## the gas-phase dissociative electron attachment e⁻ + GeBr3I → GeBr3⁻ + I
r²SCAN-D4//ωB97X-D3(BJ) results
remark: not checked against measurements
reaction threshold energy from thermochemistry at 0 K: -1.40 eV